* monoclinic BiSbTe3 in P2/m, no. 10, tin dopant on a tellurium site, ordered alloy, 2n site, 1 Sb + 2 Bi nearest neighbours at a mean 3.04 Å: hybrid DFT (HSE06) shortest Sn–Te bond length, q = +2 2.92 angstrom, displacement of Sn from the lattice site in charge state +2 0.99 angstrom, shortest Sn–Te bond length, q = 0 2.96 angstrom, displacement of Sn from the lattice site in charge state 0 0.40 angstrom, shortest Sn–Sb bond length, q = -2 3.00 angstrom, displacement of Sn from the lattice site in charge state -2 0.46 angstrom